{"compound": "the gas-phase reaction Si(NHiPr)(NMe2)3 → Si(NMe2)3 + NHiPr", "method": "a collision-limit estimate on ωB97M(2)//PBE0-D3(BJ)", "remark": "not checked against measurements", "log10 of an upper bound on the high-pressure rate constant in s⁻¹ at 200 °C": -28.1, "log10 of an upper bound on the high-pressure rate constant in s⁻¹ at 300 °C": -19.4, "log10 of an upper bound on the high-pressure rate constant in s⁻¹ at 400 °C": -13.3}
{"compound": "gas-phase reaction SbMe2(OEt) → SbMe2 + OEt", "method": "a collision-limit estimate on r²SCAN-D4//PBE0-D3(BJ)", "remark": "not checked against measurements", "log10 of an upper bound on the high-pressure rate constant in s⁻¹ at 200 °C": -10.4, "log10 of an upper bound on the high-pressure rate constant in s⁻¹ at 300 °C": -5.2, "log10 of an upper bound on the high-pressure rate constant in s⁻¹ at 400 °C": -1.5}
{"compound": "gas-phase reaction Mg(acac)2(OH2) → Mg(acac)2 + H2O", "system": "acac: acetylacetonato", "method": "a collision-limit estimate on r²SCAN-D4//PBE0-D3(BJ)", "remark": "not checked against measurements", "log10 of an upper bound on the high-pressure rate constant in s⁻¹ at 200 °C": 11.3, "log10 of an upper bound on the high-pressure rate constant in s⁻¹ at 300 °C": 12.2, "log10 of an upper bound on the high-pressure rate constant in s⁻¹ at 400 °C": 12.7}
{"compound": "gas-phase reaction GeCl2(NMe3) → GeCl2 + NMe3", "method": "a collision-limit estimate on ωB97M(2)//PBE0-D3(BJ)", "remark": "not checked against measurements", "log10 of an upper bound on the high-pressure rate constant in s⁻¹ at 200 °C": 5.8, "log10 of an upper bound on the high-pressure rate constant in s⁻¹ at 300 °C": 7.9, "log10 of an upper bound on the high-pressure rate constant in s⁻¹ at 400 °C": 9.4}
{"compound": "gas-phase reaction SnCl3(NH2) → SnCl2(NH2) + Cl", "method": "a collision-limit estimate on CCSD(T)//PBE0-D3(BJ)", "remark": "not checked against measurements", "log10 of an upper bound on the high-pressure rate constant in s⁻¹ at 200 °C": -21.8, "log10 of an upper bound on the high-pressure rate constant in s⁻¹ at 300 °C": -15.0, "log10 of an upper bound on the high-pressure rate constant in s⁻¹ at 400 °C": -10.3}
{"compound": "the gas-phase reaction LaCp2(NH2) → LaCp2 + NH2", "method": "a collision-limit estimate on ωB97M(2)//PBE0-D3(BJ)", "remark": "not checked against measurements", "log10 of an upper bound on the high-pressure rate constant in s⁻¹ at 200 °C": -27.1, "log10 of an upper bound on the high-pressure rate constant in s⁻¹ at 300 °C": -19.5, "log10 of an upper bound on the high-pressure rate constant in s⁻¹ at 400 °C": -14.1}
{"compound": "the gas-phase reaction [AlCl2(OtBu)]2 → 2 AlCl2(OtBu)", "method": "a collision-limit estimate on ωB97M(2)//PBE0-D3(BJ)", "remark": "not checked against measurements", "log10 of an upper bound on the high-pressure rate constant in s⁻¹ at 200 °C": -12.7, "log10 of an upper bound on the high-pressure rate constant in s⁻¹ at 300 °C": -6.8, "log10 of an upper bound on the high-pressure rate constant in s⁻¹ at 400 °C": -2.6}
{"compound": "gas-phase reaction MoCl4(OH) → MoCl4 + OH", "method": "a collision-limit estimate on r²SCAN-D4//PBE0-D3(BJ)", "remark": "not checked against measurements", "log10 of an upper bound on the high-pressure rate constant in s⁻¹ at 200 °C": -11.3, "log10 of an upper bound on the high-pressure rate constant in s⁻¹ at 300 °C": -6.4, "log10 of an upper bound on the high-pressure rate constant in s⁻¹ at 400 °C": -3.0}
{"compound": "gas-phase reaction NbO(NEtMe)3 → NbO(NEtMe)2 + NEtMe", "method": "a collision-limit estimate on ωB97M-V//PBE0-D3(BJ)", "remark": "not checked against measurements", "log10 of an upper bound on the high-pressure rate constant in s⁻¹ at 200 °C": -17.1, "log10 of an upper bound on the high-pressure rate constant in s⁻¹ at 300 °C": -10.5, "log10 of an upper bound on the high-pressure rate constant in s⁻¹ at 400 °C": -5.8}
{"compound": "gas-phase reaction HfF4(OMe2) → HfF4 + Me2O", "method": "a collision-limit estimate on ωB97M(2)//PBE0-D3(BJ)", "remark": "not checked against measurements", "log10 of an upper bound on the high-pressure rate constant in s⁻¹ at 200 °C": 7.3, "log10 of an upper bound on the high-pressure rate constant in s⁻¹ at 300 °C": 9.1, "log10 of an upper bound on the high-pressure rate constant in s⁻¹ at 400 °C": 10.3}
{"compound": "gas-phase reaction Sb(SH)3 → Sb(SH)2 + SH", "method": "a collision-limit estimate on r²SCAN-D4//PBE0-D3(BJ)", "remark": "not checked against measurements", "log10 of an upper bound on the high-pressure rate constant in s⁻¹ at 200 °C": -9.4, "log10 of an upper bound on the high-pressure rate constant in s⁻¹ at 300 °C": -4.7, "log10 of an upper bound on the high-pressure rate constant in s⁻¹ at 400 °C": -1.4}
{"compound": "the gas-phase reaction BF3(OH2) → BF3 + H2O", "method": "a collision-limit estimate on ωB97M-V//PBE0-D3(BJ)", "remark": "not checked against measurements", "log10 of an upper bound on the high-pressure rate constant in s⁻¹ at 200 °C": 12.9}
{"compound": "the gas-phase reaction BCl2(acac) → BCl2 + acac", "system": "acac: acetylacetonato", "method": "a collision-limit estimate on r²SCAN-D4//PBE0-D3(BJ)", "remark": "not checked against measurements", "log10 of an upper bound on the high-pressure rate constant in s⁻¹ at 200 °C": -37.9, "log10 of an upper bound on the high-pressure rate constant in s⁻¹ at 300 °C": -27.6, "log10 of an upper bound on the high-pressure rate constant in s⁻¹ at 400 °C": -20.4}
{"compound": "gas-phase reaction As(vinyl)3 → As(vinyl)2 + vinyl", "method": "a collision-limit estimate on CCSD(T)//PBE0-D3(BJ)", "remark": "not checked against measurements", "log10 of an upper bound on the high-pressure rate constant in s⁻¹ at 200 °C": -12.3, "log10 of an upper bound on the high-pressure rate constant in s⁻¹ at 300 °C": -6.8, "log10 of an upper bound on the high-pressure rate constant in s⁻¹ at 400 °C": -3.0}
{"compound": "the gas-phase reaction Mg(hfac)2 → Mg(hfac) + hfac", "system": "hfac: hexafluoroacetylacetonato", "method": "a collision-limit estimate on ωB97M-V//PBE0-D3(BJ)", "remark": "not checked against measurements", "log10 of an upper bound on the high-pressure rate constant in s⁻¹ at 200 °C": -39.6, "log10 of an upper bound on the high-pressure rate constant in s⁻¹ at 300 °C": -28.9, "log10 of an upper bound on the high-pressure rate constant in s⁻¹ at 400 °C": -21.3}
{"compound": "gas-phase reaction ReCp(CO)2(NCMe) → ReCp(CO)2 + MeCN", "system": "NCMe: acetonitrile", "method": "a collision-limit estimate on CCSD(T)//PBE0-D3(BJ)", "remark": "not checked against measurements", "log10 of an upper bound on the high-pressure rate constant in s⁻¹ at 200 °C": -1.3, "log10 of an upper bound on the high-pressure rate constant in s⁻¹ at 300 °C": 2.0, "log10 of an upper bound on the high-pressure rate constant in s⁻¹ at 400 °C": 4.3}
{"compound": "gas-phase reaction CH2Cl2 → CHCl2 + H", "method": "a collision-limit estimate on r²SCAN-D4//PBE0-D3(BJ)", "remark": "not checked against measurements", "log10 of an upper bound on the high-pressure rate constant in s⁻¹ at 200 °C": -24.5, "log10 of an upper bound on the high-pressure rate constant in s⁻¹ at 300 °C": -17.2, "log10 of an upper bound on the high-pressure rate constant in s⁻¹ at 400 °C": -12.1}
{"compound": "gas-phase reaction Fe(CO)4(CNMe) → Fe(CO)3(CNMe) + CO", "system": "CNMe: methyl isocyanide", "method": "a collision-limit estimate on ωB97M-V//PBE0-D3(BJ)", "remark": "not checked against measurements; unsure, as CCSD(T) disagrees; a ground state's spin is unsure", "log10 of an upper bound on the high-pressure rate constant in s⁻¹ at 200 °C": 5.9, "log10 of an upper bound on the high-pressure rate constant in s⁻¹ at 300 °C": 8.4, "log10 of an upper bound on the high-pressure rate constant in s⁻¹ at 400 °C": 10.2}
{"compound": "the gas-phase reaction SiI(NMe2)3 → Si(NMe2)3 + I", "method": "a collision-limit estimate on ωB97M-V//PBE0-D3(BJ)", "remark": "not checked against measurements", "log10 of an upper bound on the high-pressure rate constant in s⁻¹ at 200 °C": -20.5, "log10 of an upper bound on the high-pressure rate constant in s⁻¹ at 300 °C": -13.9, "log10 of an upper bound on the high-pressure rate constant in s⁻¹ at 400 °C": -9.3}
{"compound": "gas-phase reaction WF5(NCO) → WF5 + NCO", "method": "a collision-limit estimate on ωB97M(2)//PBE0-D3(BJ)", "remark": "not checked against measurements", "log10 of an upper bound on the high-pressure rate constant in s⁻¹ at 200 °C": -20.3, "log10 of an upper bound on the high-pressure rate constant in s⁻¹ at 300 °C": -13.3, "log10 of an upper bound on the high-pressure rate constant in s⁻¹ at 400 °C": -8.4}
{"compound": "gas-phase reaction AsH2(vinyl) → AsH2 + vinyl", "method": "a collision-limit estimate on ωB97M-V//PBE0-D3(BJ)", "remark": "not checked against measurements", "log10 of an upper bound on the high-pressure rate constant in s⁻¹ at 200 °C": -14.1, "log10 of an upper bound on the high-pressure rate constant in s⁻¹ at 300 °C": -8.5, "log10 of an upper bound on the high-pressure rate constant in s⁻¹ at 400 °C": -4.5}
{"compound": "the gas-phase reaction InMe2(SMe) → InMe2 + SMe", "method": "a collision-limit estimate on ωB97M-V//PBE0-D3(BJ)", "remark": "not checked against measurements", "log10 of an upper bound on the high-pressure rate constant in s⁻¹ at 200 °C": -15.4, "log10 of an upper bound on the high-pressure rate constant in s⁻¹ at 300 °C": -9.5, "log10 of an upper bound on the high-pressure rate constant in s⁻¹ at 400 °C": -5.4}
{"compound": "gas-phase reaction Al(nacnac)3 → Al(nacnac)2 + nacnac", "system": "nacnac: N,N'-dimethyl-2,4-pentanediiminato", "method": "a collision-limit estimate on ωB97M(2)//PBE0-D3(BJ)", "remark": "not checked against measurements; the program warned about an electronic state", "log10 of an upper bound on the high-pressure rate constant in s⁻¹ at 200 °C": -16.4, "log10 of an upper bound on the high-pressure rate constant in s⁻¹ at 300 °C": -9.5, "log10 of an upper bound on the high-pressure rate constant in s⁻¹ at 400 °C": -4.6}
{"compound": "the gas-phase reaction RhCp(CO)(CNMe) → RhCp(CNMe) + CO", "system": "CNMe: methyl isocyanide", "method": "a collision-limit estimate on ωB97M-V//PBE0-D3(BJ)", "remark": "not checked against measurements; a ground state's spin is unsure", "log10 of an upper bound on the high-pressure rate constant in s⁻¹ at 200 °C": -5.8, "log10 of an upper bound on the high-pressure rate constant in s⁻¹ at 300 °C": -1.6, "log10 of an upper bound on the high-pressure rate constant in s⁻¹ at 400 °C": 1.4}
{"compound": "gas-phase reaction Ge(NMe2)(OiPr)3 → Ge(NMe2)(OiPr)2 + OiPr", "method": "a collision-limit estimate on ωB97M(2)//PBE0-D3(BJ)", "remark": "not checked against measurements", "log10 of an upper bound on the high-pressure rate constant in s⁻¹ at 200 °C": -22.7, "log10 of an upper bound on the high-pressure rate constant in s⁻¹ at 300 °C": -15.1, "log10 of an upper bound on the high-pressure rate constant in s⁻¹ at 400 °C": -9.7}
{"compound": "gas-phase reaction SnMe2(OH)2 → SnMe2(OH) + OH", "method": "a collision-limit estimate on PBE0-D3(BJ)", "remark": "not checked against measurements", "log10 of an upper bound on the high-pressure rate constant in s⁻¹ at 200 °C": -24.0, "log10 of an upper bound on the high-pressure rate constant in s⁻¹ at 300 °C": -16.7, "log10 of an upper bound on the high-pressure rate constant in s⁻¹ at 400 °C": -11.5}
{"compound": "the gas-phase reaction CoCl2(AsH3) → CoCl2 + AsH3", "method": "a collision-limit estimate on ωB97M(2)//PBE0-D3(BJ)", "remark": "not checked against measurements", "log10 of an upper bound on the high-pressure rate constant in s⁻¹ at 200 °C": 10.1, "log10 of an upper bound on the high-pressure rate constant in s⁻¹ at 300 °C": 11.1, "log10 of an upper bound on the high-pressure rate constant in s⁻¹ at 400 °C": 11.8}
{"compound": "gas-phase reaction TiCl(OiPr)3 → TiCl(OiPr)2 + OiPr", "method": "a collision-limit estimate on ωB97M-V//PBE0-D3(BJ)", "remark": "not checked against measurements; unsure, as CCSD(T) disagrees", "log10 of an upper bound on the high-pressure rate constant in s⁻¹ at 200 °C": -22.6, "log10 of an upper bound on the high-pressure rate constant in s⁻¹ at 300 °C": -15.1, "log10 of an upper bound on the high-pressure rate constant in s⁻¹ at 400 °C": -9.8}
{"compound": "gas-phase reaction Ge(iPrCp)2 → Ge(iPrCp) + iPrCp", "method": "a collision-limit estimate on PBE0-D3(BJ)", "remark": "not checked against measurements", "log10 of an upper bound on the high-pressure rate constant in s⁻¹ at 200 °C": -7.7, "log10 of an upper bound on the high-pressure rate constant in s⁻¹ at 300 °C": -2.6, "log10 of an upper bound on the high-pressure rate constant in s⁻¹ at 400 °C": 1.0}
{"compound": "the gas-phase reaction [AlCl2(OEt)]2 → 2 AlCl2(OEt)", "method": "a collision-limit estimate on ωB97M(2)//PBE0-D3(BJ)", "remark": "not checked against measurements", "log10 of an upper bound on the high-pressure rate constant in s⁻¹ at 200 °C": -11.2, "log10 of an upper bound on the high-pressure rate constant in s⁻¹ at 300 °C": -5.5, "log10 of an upper bound on the high-pressure rate constant in s⁻¹ at 400 °C": -1.5}
{"compound": "gas-phase reaction TiHCl3 → TiHCl2 + Cl", "method": "a collision-limit estimate on r²SCAN-D4//PBE0-D3(BJ)", "remark": "not checked against measurements", "log10 of an upper bound on the high-pressure rate constant in s⁻¹ at 200 °C": -30.6, "log10 of an upper bound on the high-pressure rate constant in s⁻¹ at 300 °C": -22.2, "log10 of an upper bound on the high-pressure rate constant in s⁻¹ at 400 °C": -16.4}
{"compound": "gas-phase reaction SnMe3Et → SnMe2Et + Me", "method": "a collision-limit estimate on r²SCAN-D4//PBE0-D3(BJ)", "remark": "not checked against measurements", "log10 of an upper bound on the high-pressure rate constant in s⁻¹ at 200 °C": -10.9, "log10 of an upper bound on the high-pressure rate constant in s⁻¹ at 300 °C": -5.8, "log10 of an upper bound on the high-pressure rate constant in s⁻¹ at 400 °C": -2.2}